DFT results

| formula | theory | remark | result |
|---|---|---|---|
| twin boundary on (10-16) in WC-type TaN | r²SCAN | not checked against measurements | work of separation to the crystal's plain, relaxed faces 5.06 J/m²; work of cleaving the perfect crystal on the boundary's planes 7.73 J/m² |
| fcc Al grain boundary (Σ21, symmetric tilt, plane (4-21), rotation axis [11-2]) | r²SCAN | not checked against measurements | work of separation to the crystal's plain, relaxed faces 1.64 J/m²; work of cleaving the perfect crystal on the boundary's planes 2.25 J/m² |
| Σ25 (710)[001] symmetric tilt grain boundary in rock-salt TiN | r²SCAN | not checked against measurements | work of separation to the crystal's plain, relaxed faces 1.40 J/m²; work of cleaving the perfect crystal on the boundary's planes 3.45 J/m² |
| Σ25[11-2](534) STGB in BCC Ta | r²SCAN | not checked against measurements | work of separation to the crystal's plain, relaxed faces 4.56 J/m²; work of cleaving the perfect crystal on the boundary's planes 5.84 J/m² |
| Σ17 (223)[1-10] symmetric tilt boundary of a rock-salt MgO bicrystal | r²SCAN | not checked against measurements | work of separation to the crystal's plain, relaxed faces 4.61 J/m²; work of cleaving the perfect crystal on the boundary's planes 7.00 J/m² |
| β-Ga2O3 (-203) twin boundary | r²SCAN | not checked against measurements; may depend on the cell's size | work of separation to the crystal's plain, relaxed faces 1.92 J/m² |
| the Σ15 (5-12)[11-2] symmetric tilt grain boundary in diamond-cubic Si | r²SCAN | not checked against measurements; may depend on the cell's size | work of separation to the crystal's plain, relaxed faces 2.39 J/m² |
| symmetrical tilt grain boundary (11-21)[1-100] in hcp rhenium | r²SCAN | not checked against measurements | work of separation to the crystal's plain, relaxed faces 7.06 J/m²; work of cleaving the perfect crystal on the boundary's planes 7.24 J/m² |
| Σ31 (651)[-111] symmetric tilt grain boundary in bcc Nb | r²SCAN | not checked against measurements; may depend on the cell's size | work of separation to the crystal's plain, relaxed faces 3.87 J/m² |
| the (-311) twin boundary in monoclinic HfO2 | r²SCAN | not checked against measurements | work of separation to the crystal's plain, relaxed faces 2.67 J/m²; work of cleaving the perfect crystal on the boundary's planes 3.84 J/m² |
| twin boundary on (50-52) in WC-type MoP | r²SCAN | not checked against measurements; a lower structure may exist; may depend on the cell's size | work of separation to the crystal's plain, relaxed faces 2.82 J/m² |
| Σ3 [1-10] asymmetric tilt CSL boundary joining the (55-7) and (-1-13) planes in diamond-cubic carbon | r²SCAN | not checked against measurements; a lower structure may exist; may depend on the cell's size | work of separation to the crystal's plain, relaxed faces 9.13 J/m² |
| Σ33 (441) symmetric [1-10] tilt grain boundary in fcc gold | r²SCAN | not checked against measurements | work of separation to the crystal's plain, relaxed faces 1.71 J/m²; work of cleaving the perfect crystal on the boundary's planes 2.07 J/m² |
| Σ3 [1-10] asymmetric tilt grain boundary joining the (55-1) and (117) planes in rocksalt TaC | r²SCAN | not checked against measurements; a lower structure may exist | work of separation to the crystal's plain, relaxed faces 4.06 J/m² |
| Σ55 (9-52)[11-2] symmetric tilt grain boundary in bcc W | r²SCAN | not checked against measurements | work of separation to the crystal's plain, relaxed faces 5.01 J/m²; work of cleaving the perfect crystal on the boundary's planes 7.91 J/m² |